DFT results

formula & symmetry & case & method & remark & result \\
\hline
Ga$_{0.75}$Sc$_{0.25}$N in the NaCl (B1) structure containing 4.17% yttrium on the metal sites & - & cell and ions relaxed to zero stress, single Ga$_{34}$Sc$_{12}$Y$_{2}$N$_{48}$ SQS cell & LDA & the same calculation in r2SCAN+rVV10 missed its lab check & relative energy with respect to the wurtzite phase 410.3 meV per formula unit \\
rhombohedral NaS$_{2}$Sn & R$\bar{3}$m, #166 & crystal structure from r2SCAN & r2SCAN + SOC + Boltzmann transport with a constant mean free path & not checked against measurements; the lattice has imaginary phonons at 295 K in one or more functionals & transverse orbital magnetoresistance ratio averaged over three axes for field times mean free path of 100 T nm 0.30 %; transverse orbital magnetoresistance ratio averaged over three axes for field times mean free path of 1000 T nm 18 %; ordinary (orbital) longitudinal magnetoresistance averaged over three axes at a field–mean-free-path product of 100 T nm 0.22 %; ordinary (orbital) longitudinal magnetoresistance averaged over three axes at a field–mean-free-path product of 1000 T nm 11 % \\